Computed values

Formula; Space group; Theory; Result
C8H9F8N4NiSb; P4/nmm; r²SCAN+rVV10; "2p orbital population per C atom (occupied states) 2.4; centroid of the occupied C 2p PDOS (E_VBM = 0) -5.44 eV; 2p orbital population per N atom (occupied states) 3.2; centroid of the occupied N 2p PDOS (E_VBM = 0) -5.00 eV; 1s orbital population per H atom (occupied states) 0.6; centroid of the occupied H 1s PDOS (E_VBM = 0) -6.49 eV"
BiIn2AlSe6; C2/c; r²SCAN+rVV10; "In quadrupolar coupling constant C_Q (absolute value) 241 MHz; highest In NQR frequency 39.2 MHz; aluminum electric field gradient (V_zz) -1.68 ×10²¹ V/m²; quadrupole asymmetry parameter for aluminum 0.82; Al quadrupolar coupling constant C_Q (absolute value) 5.96 MHz; highest Al NQR frequency 1.62 MHz"
RhV3O9; C2/c; r²SCAN; "electron mass 5° off the [10−1] direction 0.85 mₑ; effective mass of electrons along the crystallographic b axis 1.4 mₑ; electron mass 18° off the [101] direction 2.1 mₑ"
Ba3Ti3O6(BO3)2; P-62m; r²SCAN; "2p orbital population per O atom (occupied states) 5.0; centroid of the occupied O 2p PDOS (E_VBM = 0) -2.47 eV"
Tb2ZrS5; Pnma; r²SCAN; "K/μ 1.87; longitudinal sound velocity 5.20 km/s; S-wave velocity V_S 2.91 km/s; average speed of sound 3.24 km/s; Debye temperature θ_D 352 K; minimum lattice contribution to the thermal conductivity 0.82 W/m-K"
Ca2Ag2Sn; P4/mbm; r²SCAN; "interband ε_2 at 0.5 eV 53; interband ε_2 at 0.75 eV 61; interband ε_2 at 1 eV 31; interband ε_2 at 1.25 eV 16; interband ε_2 at 1.5 eV 18; interband ε_2 at 2 eV 14"
SrNiPtGe2; I-4m2; r²SCAN; "mean Sr Bader volume 17.8 Å³; mean Ni Bader volume 15.0 Å³; mean Pt Bader volume 23.3 Å³; mean Ge Bader volume 19.3 Å³"
CaCu3Ga2Ru2O12; C2/m; r²SCAN+U; net spin moment 0.1 μB per atom
K2TeSe4; C2/m; r²SCAN+rVV10; "E_above_hull 0.0 meV atom⁻¹; cohesion energy 2.90 eV atom⁻¹; mass density 4.18 g cm⁻³; ΔE_f with SOC -0.736 eV atom⁻¹"
TiNiH3; Cmcm; r²SCAN; cell volume per atom 7 Å³ per atom
Ca4Au3Al; Pmm2; r²SCAN; DOS at E_F with SOC 0.62 per eV per atom
Mg5Ag6Ga; Immm; r²SCAN; "unscreened free-carrier plasma energy ħω_p 7.21 eV; minimum Drude plasma frequency over polarization directions 6.95 eV; energy of the lowest-lying plasmon 8.70 eV; quasi-static Q_LSPR (−ε_1/ε_2) at 633 nm 0.53; absorptance averaged over the solar spectrum in the opaque limit 22 %; fraction of daylight transmitted by a 10-nm-thick film 18 %"